Computed values

| formula | space group | method | r2SCAN gap without SOC [eV] |
|---|---|---|---|
| lithium magnesium hafnium sulfide Li2MgHfS4 | I-4m2, No. 119 | r²SCAN | 1.23 |
| C16H16BrNO4 | Cc, No. 9 | r²SCAN | 3.17 |